Computed values

We ran HSE06+D3 on copper palladium iodide (Cu2PdI4) (space group No. 87) and found that its theoretical bandgap energy is 1.49 eV.